compound & symmetry & functional & computed band gap [eV] \\
\hline
monoclinic Sc2GeTe4 & C2/m, #12 & G0W0 with spin-orbit coupling & 1.48 \\